Computed values

| Formula | Space group | Case | Functional | Remark | Result |
|---|---|---|---|---|---|
| Mn7Pd9 | I4/mmm, no. 139 | (101) surface, terminated by half a layer of Mn2Pd2 over 2 Pd | r2SCAN meta-GGA | - | local magnetic moment of the topmost Mn atoms 4.26 Bohr magnetons |
| UCr2Al20 | Fd-3m | (110) surface, ending in half a plane of CrAl over 2 Al | r2SCAN meta-GGA | - | local magnetic moment of the topmost Cr atoms 3.38 Bohr magnetons; local magnetic moment of the topmost U atoms 2.26 Bohr magnetons |
| NbMnP | Pnma | (210) surface, ending in P over Nb | r2SCAN meta-GGA | - | local magnetic moment of the topmost Mn atoms 3.13 Bohr magnetons |
| Gd2OSe2 | Pnma, no. 62 | (101) surface, terminated by Se (out of GdSe2) over GdSe (out of GdSe2) and GdSe | r2SCAN meta-GGA | - | local magnetic moment of the topmost Gd atoms 6.82 Bohr magnetons |
| Y2IrO6 | P21/c, no. 14 | (011) surface, terminated by O over Y, O and O | r2SCAN meta-GGA | - | local magnetic moment of the topmost Ir atoms 1.06 Bohr magnetons |
| MnCu3 | Pm-3m, no. 221 | (111) surface, terminated by MnCu3 over MnCu3 | r2SCAN meta-GGA | - | local magnetic moment of the topmost Mn atoms 4.15 Bohr magnetons |
| Ni2V2O7 (nickel pyrovanadate) | P21/c, no. 14 | (010) surface, terminated by O (out of Ni2O5) over V, O, Ni2O4 (out of Ni2O5) and O | r²SCAN+U | - | local magnetic moment of the topmost Ni atoms 1.66 Bohr magnetons |
| Gd2CBr | P63/mmc | (0001) surface, ending in half a plane of Br over Gd | r2SCAN meta-GGA | - | local magnetic moment of the topmost Gd atoms 7.11 Bohr magnetons |
| 6H-perovskite Ba3BiRu2O9 | - | (130) surface, terminated by half a layer of O over Ba3BiRu2O3 | r2SCAN meta-GGA | - | local magnetic moment of the topmost Ru atoms 1.27 Bohr magnetons |
| Gd4GeO8 | Pnma, no. 62 | (110) surface, terminated by Gd over O, O, O, 2 O, Gd, GdO, Ge, GdO, O, O, GdO, Ge, GdO, Gd, 2 O, O, O, O, Gd, Gd, O, O, O, 2 O and Gd | r2SCAN meta-GGA | - | local magnetic moment of the topmost Gd atoms 6.77 Bohr magnetons |
| calcium ferrite (CaFe2O4) | - | (100) surface, terminated by Ca over O | r²SCAN+U | - | local magnetic moment of the topmost Fe atoms 3.86 Bohr magnetons |
| Cu2Ru3O8 | C2/m, no. 12 | (42-1) surface, terminated by Cu over Ru3O8 | r2SCAN meta-GGA | - | local magnetic moment of the topmost Cu atoms 0.02 Bohr magnetons; local magnetic moment of the topmost Ru atoms 0.65 Bohr magnetons |
| Heusler Co2TiAl | - | (110) surface, terminated by Co2TiAl over Co2TiAl | r2SCAN meta-GGA | - | local magnetic moment of the topmost Co atoms 1.27 Bohr magnetons |
| SrV2O5 | Pmmn, no. 59 | (001) surface, terminated by 2 O over Sr | r²SCAN+U | - | local magnetic moment of the topmost V atoms 0.69 Bohr magnetons |
| UTe4Br5 | P-1, no. 2 | (010) surface, terminated by Br over Br, Br and Br | r²SCAN+rVV10 | - | local magnetic moment of the topmost U atoms 1.94 Bohr magnetons |
| Cu2GaF6 | Pnnm, no. 58 | (101) surface, terminated by F over CuF | r2SCAN meta-GGA | - | local magnetic moment of the topmost Cu atoms 0.42 Bohr magnetons |
| CrMoO4F | P4/nmm | (101) surface, ending in half a plane of Cr2O4 over Mo | r²SCAN+U | - | local magnetic moment of the topmost Cr atoms 2.26 Bohr magnetons |
| Mn3O(PO4)3 | P21/m, no. 11 | (100) surface, terminated by O over MnO2 | r2SCAN meta-GGA | - | local magnetic moment of the topmost Mn atoms 3.09 Bohr magnetons |
| EuNi2P4 | Fddd | (010) surface, ending in 2 P over EuNi2 | r2SCAN meta-GGA | - | local magnetic moment of the topmost Eu atoms 6.84 Bohr magnetons |
| YCrSeO6 | P-31c, no. 163 | (10-12) surface, terminated by O over 2 O, O, CrSe and 2 O | r²SCAN+U | - | local magnetic moment of the topmost Cr atoms 2.24 Bohr magnetons |
| C8H12Cu2O8P2 | P21/c, no. 14 | (011) surface, terminated by half a layer of H over 3 H | r²SCAN+rVV10 | - | local magnetic moment of the topmost Cu atoms 0.60 Bohr magnetons |
| Y3Co2Ge3 | Cmcm | (100) surface, ending in Y3Co2Ge3 over Y3Co2Ge3 | r2SCAN meta-GGA | - | local magnetic moment of the topmost Co atoms 1.77 Bohr magnetons |
| MnNb3S6 | P6322, no. 182 | (0001) surface, terminated by half a layer of Mn over 3 S | r2SCAN meta-GGA | - | local magnetic moment of the topmost Mn atoms 3.99 Bohr magnetons |
| BaPr2NiO5 | Immm, no. 71 | (011) surface, terminated by half a layer of Ba over O | r²SCAN+U | 4f moments left out | local magnetic moment of the topmost Ni atoms 1.60 Bohr magnetons |
| dysprosium chromate zircon | - | (101) surface, terminated by Dy over O | r2SCAN meta-GGA | 4f moments left out | local magnetic moment of the topmost Cr atoms 0.83 Bohr magnetons |
| C8H8Br2CoN2S2 | C2/c, no. 15 | (10-1) surface, terminated by Br over 2 H | r²SCAN+rVV10 | - | local magnetic moment of the topmost Co atoms 2.37 Bohr magnetons |
| GdBe13 | Fm-3c | (110) surface, ending in half a plane of GdBe over Be | r2SCAN meta-GGA | - | local magnetic moment of the topmost Gd atoms 7.16 Bohr magnetons |
| murashkoite (iron monophosphide) | - | (001) surface, terminated by P over Fe | r2SCAN meta-GGA | - | local magnetic moment of the topmost Fe atoms 2.17 Bohr magnetons |
| double perovskite Sr2DyRuO6 | - | (010) surface, terminated by O over O and Sr | r2SCAN meta-GGA | 4f moments left out | local magnetic moment of the topmost Ru atoms 1.37 Bohr magnetons |
| YCrS3 | Pnma, no. 62 | (121) surface, terminated by S (out of 3 S) over 2 S (out of 3 S) and S | r2SCAN meta-GGA | - | local magnetic moment of the topmost Cr atoms 2.68 Bohr magnetons |
| CrTa2Se6 | C2/m, no. 12 | (20-1) surface, terminated by 3 Se over CrTa2 | r²SCAN+rVV10 | - | local magnetic moment of the topmost Cr atoms 2.71 Bohr magnetons |
| YCrO4 (yttrium chromate(V)) | I41/amd, no. 141 | (101) surface, terminated by O over CrO and 2 O | r2SCAN meta-GGA | - | local magnetic moment of the topmost Cr atoms 0.03 Bohr magnetons |